Simulation summary

Al(CH3)3 adsorbed on the Mo(110) surface precovered with 10.7 × 10^14 F atoms/cm², A = 1.12 nm² by RPBE//rev-vdW-DF2 (remark: the same calculation in rev-vdW-DF2 missed its lab check on clean surfaces; the layer rearranges into a higher form than its reference, and a lower one may exist; an adsorbed state may be short-lived; the layer has a lower arrangement that the search missed) → weakening of adsorption relative to the clean surface (positive if weaker) 0.40 eV